Calculated properties

We ran HSE06 ΔSCF on r2SCAN geometries on the O atom (of those within 4 Å) whose 1s level changes most at interstitial H (charge -1) in a-In–Ga–Zn–O with cation ratio In:Ga:Zn = 1:1:2 (remark: not checked against measurements; a learned potential made the glass; without the cell's charged background, about 0.2 eV higher per unit of positive charge; some sites include a lasting rearrangement of the glass; most sites probably have a lower form) and found that its ΔE_B(O 1s) relative to the O average in the defect-free film (mean of 21 sites) is -0.17 eV, its O 1s core-level shift (CLS) from the mean O 1s BE of the defect-free film, minimum across 21 sites is -0.77 eV, its E_b(O 1s, highest of 21 sites) − E_b(O 1s, defect-free film mean) is 0.47 eV, its mean core-level binding-energy shift ΔE_B of O 1s (5 sites bonded to 2 In and 2 Zn, zero at the O average of the defect-free film) is -0.26 eV and its average O 1s chemical shift for oxygen bonded to 1 In, 1 Ga and 2 Zn (4 sites, relative to the mean oxygen binding energy in the defect-free film) is 0.14 eV.
We ran LAK on r2SCAN geometries on an O atom (bonded to 3 Ga and 1 Zn; 2.79 Å from the defect) at an O vacancy (charge 0; the missing O was bonded to 1 In and 2 Ga; nearest metals In at 1.1 Å, Ga at 1.5 Å, Ga at 3.2 Å, Ga at 3.3 Å and Ga at 3.4 Å) in a-In–Ga–Zn–O with cation ratio In:Ga:Zn = 1:4:1 (remark: such values missed their lab check; a learned potential made the glass; includes a lasting rearrangement of the glass) and found that its oxygen-17 quadrupolar coupling C_Q is 3.09 MHz.
When wurtzite Ga0.75Sc0.25N containing 33.3 at.% aluminum relative to total cations (fully relaxed, single Ga20Al16Sc12N48 SQS, single domain) is calculated with r²SCAN (remark: the same calculation in r2SCAN+rVV10 missed its lab check), the 33 component of the piezoelectric strain tensor d is 10.2 pm/V, the 31 component of the piezoelectric strain tensor d is -4.0 pm/V, the 15 component of the piezoelectric strain tensor d is -2.8 pm/V and the d33,f piezo coefficient of a clamped thin film (c-axis direction) is 6.63 pm/V.
We ran BEEF-vdW on rescaled rev-vdW-DF2 geometries on S in place of one Ta atom 4.2 Å below the Si-terminated TaSi2(10-12) surface (S relaxes off the site) (remark: the same calculation in rev-vdW-DF2 missed its lab check on pure metals) and found that its substitution energy of S for Ta (S referenced to gas-phase H2S minus H2, Ta to solid Ta) is 4.29 eV.
We ran HSE on the O interstitial (O_i) in GaAs (lowest-energy configuration for each charge state) and found that its (0/2-) CTL above the VBM is 1.27 eV, its pressure derivative of the (0/-2) level position above the valence-band maximum is -18 meV/GPa and its pressure dependence of the (0/-2) level depth below E_C, d(E_C − E_T)/dP is 136 meV/GPa.
When the gas-phase oxidative addition Ru(chd)(CO)2 + H2 → RuH2(chd)(CO)2 (chd: 1,3-cyclohexadiene) is calculated with ωB97M-V//ωB97X-D3(BJ) (remark: this method missed its lab check on transition metals' reaction enthalpies; a species has a lower, rearranged form; the path may end in a higher isomer of the product), the enthalpy of reaction at 298 K is -57.6 kJ/mol, the Δ_rG(100 °C, 1 bar) is -13.4 kJ/mol, the Δ_rG(200 °C, 1 bar) is -1.2 kJ/mol, the Δ_rG(300 °C, 1 bar) is 11.1 kJ/mol and the Δ_rG(400 °C, 1 bar) is 23.5 kJ/mol.
When Sn7Ru3 (No. 229) is calculated with r²SCAN, the a-axis length is 9.396 Å. When Sn7Ru3 (Im-3m) is measured, a = 9.351 Å (Ir3Sn7 type (D8f)).
We ran B2GP-PLYP-D3(BJ)//ωB97X-D3(BJ) on the gas-phase dissociation Ti(OtBu)3 → Ti(OtBu)2 + OtBu (remark: not checked against measurements) and found that its bond dissociation energy at 0 K is 4.83 eV.